Computed values

Ge2H6 adsorbed on pristine Si₀.₅Ge₀.₅(100) with tilted dimers in a p(2×2) arrangement (1.22 nm² cell, gas at 10 Pa) was studied in transition-state theory on rev-vdW-DF2//r²SCAN+rVV10 (remark: not checked against measurements; one random arrangement of the alloy), where its log10 of the equilibrium fractional coverage by the intact molecule, ignoring reactions (250 °C) equals -7.0.
Within r2SCAN, an O atom (bonded to 2 In and 1 Ga; 3.74 Å from the defect) at interstitial H (charge -1; as H on metal; nearest metals Zn at 1.7 Å, Zn at 1.8 Å, Ga at 2.2 Å, Zn at 2.9 Å and Zn at 3.1 Å) in amorphous In-Ga-Zn-O (In:Ga:Zn = 1:1:2) (remark: such values missed their lab check; a learned potential made the glass; usually not the lowest form at this charge; includes a lasting rearrangement of the glass) is found to have a quadrupole coupling C_Q of ¹⁷O of 4.38 MHz and a field-gradient asymmetry η of 0.69.
the surface reaction IrH(PF₃)₄_ads → Ir(PF₃)₄_ads + H_ads on IrAl(110), Al/Ir termination was studied in rev-vdW-DF2 (remark: this method missed its lab check; no saddle, as the path falls straight to the products; further bonds break past the saddle), where its energy of the proposed path's top above the adsorbed reactant equals 0.47 eV and its energy of the proposed path's top relative to the gas-phase reactant equals -0.11 eV.
gaseous Ir(OAc)3 was studied in ωB97M-V//PBE0-D3(BJ), where its ground-state spin multiplicity equals 1.
Within r²SCAN+rVV10, a free-standing (011) slab of polar orthorhombic (Pca21) Hf₀.₅Zr₀.₅O₂ with 8 cation layers (polar axis c, Hf and Zr in alternate planes, with 5 H2O taken up on each face per 37 Å² cell) (remark: not checked against measurements; some molecules are loosely bound and turn easily; sensitive to the arrangement of H) is found to have a vacuum level at the polarization's positive face minus that at its negative face of -2.75 eV.
An ordered monolayer of the thiol C4H10S (R-SH → RS* + H*, R = butyl, H* on a surface anion) on bare Cu2O(111) was studied in optB88-vdW on rev-vdW-DF2 geometries (remark: not checked against measurements; a non-stoichiometric surface may be more stable; a small difference, which magnifies errors; at one density or more, the molecules pull a cation off the surface, and may etch it; at one density or more, includes a rearrangement of the surface), where its reaction energy per added molecule (on going from 3.23 to 4.84 per nm², negative if favourable) equals -2.0 eV.
Within RPBE on rescaled rev-vdW-DF2 geometries, Mo in place of one Si atom 0.6 Å below the Si-terminated hexagonal MoSi2(10-11) surface (remark: the same calculation in rev-vdW-DF2 missed its lab check on pure metals) is found to have a substitution energy (Mo taken from solid Mo, Si returned to solid Si) of 1.54 eV and a segregation energy (from the like site 4.5 Å deep, negative if this site is favored) of -0.70 eV.
cleavage of bromine from surface-bound SiH₃Br, with SiH₃ and Br both staying adsorbed, on TaSi₂(101̄2) terminated by silicon was studied in rev-vdW-DF2 (remark: it probably has a faster way to split), where its Si-Br distance in the transition state (breaking bond) equals 2.47 Å, its magnitude of the transition state's imaginary frequency (rigid slab) equals 128 cm-1, its net Bader charge on the adsorbate in the transition state equals -0.19 e and its zero-point correction to the forward barrier equals -0.03 eV.